the gas-phase dissociative ionization e⁻ + Mo(CO)4(PF3) → Mo(CO)4 + PF3⁺ + 2 e⁻ by r²SCAN-D4//ωB97X-D3(BJ) (remark: not checked against measurements) → thermochemical threshold at 0 K 12.54 eV
gas-phase dissociative electron attachment e⁻ + Ge(CH2tBu)Cl3 → GeCl3⁻ + CH2tBu by PBE0-D3(BJ)//ωB97X-D3(BJ) (remark: not checked against measurements) → thermochemical threshold at 0 K -0.58 eV
the gas-phase dissociative ionization e⁻ + Zn(OH)(hfac) → Zn(OH) + hfac⁺ (rearranged) + 2 e⁻, hfac: hexafluoroacetylacetonato by ωB97M-V//ωB97X-D3(BJ) (remark: not checked against measurements) → thermochemical threshold at 0 K 14.25 eV
gas-phase dissociative ionization e⁻ + i-C3F7 → CF3CCF3⁺ (rearranged) + F + 2 e⁻, parent molecule: heptafluoroisopropyl radical by PBE0-D3(BJ)//ωB97X-D3(BJ) (remark: not checked against measurements) → thermochemical threshold at 0 K 13.09 eV
gas-phase dissociative electron attachment e⁻ + Te(iPr) → Te⁻ + iPr by PBE0-D3(BJ)//ωB97X-D3(BJ) (remark: not checked against measurements; a structure keeps a stray imaginary mode) → thermochemical threshold at 0 K 0.14 eV
the gas-phase dissociative electron attachment e⁻ + GeMeF → GeMe + F⁻ by B2GP-PLYP-D3(BJ)//ωB97X-D3(BJ) (remark: not checked against measurements) → thermochemical threshold at 0 K 2.08 eV
the gas-phase ion-pair formation e⁻ + MnO3Cl → MnO2Cl⁺ + O⁻ + e⁻ by ωB97M-V//ωB97X-D3(BJ) (remark: not checked against measurements; unsure, as CCSD(T) disagrees; the double hybrid and the other functionals disagree; spin-contaminated) → thermochemical threshold at 0 K 12.20 eV
Cl-atom loss on electron ionization of gaseous Al(GeH3)Cl2 (products: Al(GeH3)Cl⁺ + Cl + 2 e⁻) by r²SCAN-D4//ωB97X-D3(BJ) (remark: not checked against measurements) → thermochemical threshold at 0 K 11.85 eV